| Crystal | Theory | Remark | Shortest P–Mo bond length, charge state +1 [Å] | q_Bader(P), charge state +1 [e] | M_tot (spin only, q = 0) [μB] | Shortest P–Mo bond length, charge state 0 [Å] | q_Bader(P), charge state 0 [e] | M_tot (spin only, q = -1) [μB] |
|---|---|---|---|---|---|---|---|---|
| P on S's site in free-standing monolayer MoS2 (2H) under 2% biaxial compression | HSE | such sites, shapes and spins missed their lab check | 2.45 | -0.32 | 1 | 2.41 | -0.37 | 0.0 |